DFT results

DFT-LDA run on vanadium silicide V7Si (I4/mmm, No. 139), (100) surface, film thickness 6.3 Å finished: density of states within about 0.2 eV of the Fermi level = 1.590 states/eV per atom
DFT-LDA run on rhodium copper selenide RhCuSe4 (P2/m, No. 10), (100) surface, film thickness 19.2 Å finished: density of states within about 0.2 eV of the Fermi level = 0.465 states/eV per atom
MS-B86bl run on intermetallic TaW3Mo8 (Immm, No. 71), (001) surface, film thickness 9.4 Å finished: density of states within about 0.2 eV of the Fermi level = 0.952 states/eV per atom
TASK run on intermetallic AuSn (Pnma, No. 62), (100) surface, film thickness 8.7 Å (remark: doubtful) finished: density of states within about 0.2 eV of the Fermi level = 0.346 states/eV per atom
HSE12+SOC run on calcium copper platinum germanide CaCuPtGe2 (I-4m2, No. 119), (100) surface, film thickness 4.2 Å finished: density of states within about 0.2 eV of the Fermi level = 0.304 states/eV per atom
BEEF-vdW run on lanthanum palladium nickel antimonide LaPdNiSb2 (P4/nmm, No. 129), (100) surface, film thickness 9.1 Å finished: density of states within about 0.2 eV of the Fermi level = 0.611 states/eV per atom
DFT (PBEsol) run on platinum germanide PtGe2 (Fm-3m, No. 225) finished: density of states within about 0.2 eV of the Fermi level = 0.420 states/eV per atom, mean Fermi velocity = 7.447 10⁵ m/s
DFT (PBEsol) run on tantalum tungsten carbide TaWC2, (11-20) surface slab, thickness ~7 Å, Ti replacing the outermost Ta atoms finished: density of states within about 0.2 eV of the Fermi level = 0.512 states/eV per atom, spin polarisation near the Fermi level = 5.38 %, largest spin moment on one atom = 0.040 μB